Calculated properties

PET-OMat-S (machine-learned potential) run on Cd9ZnHg2S12 (cadmium zinc mercury sulfide) (Cm) finished: polycrystalline transverse sound velocity = 1.894 km s⁻¹, elastic-constant Debye temperature T_D = 214.6 K
LDA run on Sn3SiGe4 (P-43m) finished: polycrystalline transverse sound velocity = 2.740 km s⁻¹, elastic-constant Debye temperature T_D = 307.2 K
PBEsol run on MgZnBi4O12 (magnesium zinc bismuth oxide) (Pm) finished: polycrystalline transverse sound velocity = 2.516 km s⁻¹, elastic-constant Debye temperature T_D = 351.5 K
PBEsol run on Y3BiO4SeS (Amm2) finished: polycrystalline transverse sound velocity = 2.098 km s⁻¹, elastic-constant Debye temperature T_D = 273.6 K
rigid-ion Morse (force field) run on Ba4ZrTiSn2O12 (I4/mmm) finished: polycrystalline transverse sound velocity = 3.707 km s⁻¹, elastic-constant Debye temperature T_D = 510.4 K
MACE-MPA-0+D3(BJ) (machine-learned potential) run on La4Pt4BiSb3 (lanthanum platinum bismuth antimonide) (P-43m) finished: polycrystalline transverse sound velocity = 1.704 km s⁻¹, elastic-constant Debye temperature T_D = 193.2 K
MACE-MPA-0 (machine-learned potential) run on YScTa2O8 (yttrium scandium tantalum oxide) (P2) finished: polycrystalline transverse sound velocity = 2.784 km s⁻¹, elastic-constant Debye temperature T_D = 399.8 K
SevenNet-0 (machine-learned potential) run on Mg2ZnCd3O6 (Cm) finished: polycrystalline transverse sound velocity = 2.358 km s⁻¹, elastic-constant Debye temperature T_D = 324.8 K
PBEsol run on HfZrSi2S2 (Imma) finished: polycrystalline transverse sound velocity = 3.771 km s⁻¹, elastic-constant Debye temperature T_D = 489.7 K
PET-OMat-S (machine-learned potential) run on Ni4Si3Ge (Pm) finished: polycrystalline transverse sound velocity = 3.003 km s⁻¹, elastic-constant Debye temperature T_D = 432.1 K
PET-MAD-S 1.6 (machine-learned potential) run on intermetallic Th3Rh3Al2Ga (Amm2) finished: polycrystalline transverse sound velocity = 1.967 km s⁻¹, elastic-constant Debye temperature T_D = 240.2 K
MACE-MPA-0 (machine-learned potential) run on In2AlGaO6 (indium aluminum gallium oxide) (R3) finished: polycrystalline transverse sound velocity = 3.560 km s⁻¹, elastic-constant Debye temperature T_D = 530.0 K